Calculated properties

r²SCAN gives Ag diffusion along the coincidence interface of Ru(0001) with Ti-terminated TiN(111) (matched at 16:13 surface cells, rotated by 13.9°, TiN strained by 0.3% and 0.3%) (remark: this method missed its lab check; an idealized interface) a segregation energy from its most stable site in bulk Ru (negative if bound) of -0.75 eV.